| formula | space group | theory | calculated smallest vertical QP gap minus fundamental QP gap (G₀W₀ without e–h interaction) [eV] |
|---|---|---|---|
| tetragonal Li₂Ca₂IF₅ | No. 129 | G0W0@r2SCAN | 0.21 |
| orthorhombic ordered Mg₀.₂Zn₀.₈S | No. 31 | G0W0@r2SCAN | 0.00 |
| trigonal Ba₂CaO₃ | No. 164 | G0W0@r2SCAN | 0.13 |
| Sb2O(SO4)(TeO3) | P-1 | G0W0@r2SCAN | 0.22 |
| RbKHfO2(O2) | P21/c | G0W0@r2SCAN | 0.03 |
| zinc-blende BP | - | G0W0@r2SCAN | 2.37 |
| chalcopyrite ZnSiP₂ | - | G0W0@r2SCAN | 0.00 |
| YAG (Y₃Al₅O₁₂) | - | G0W0@r2SCAN | 0.00 |